Within r²SCAN+rVV10, an N atom (in FN; bonded to F, and to 2 Si of the surface) of reacted NF3 (split into FN (on Si) and 2 × F (on Si)) on H-terminated Si(100)-(2×1) (one H per dimer atom) (coverage 0.85 per nm²) (remark: other products may be lower) is found to have a bond length N-F of 1.47 Å, a shortest bond length N-Si (to the surface) of 1.73 Å, a longest bond length N-Si (to the surface) of 1.77 Å and a height above the adsorbate-free surface's top heavy atom of 0.2 Å.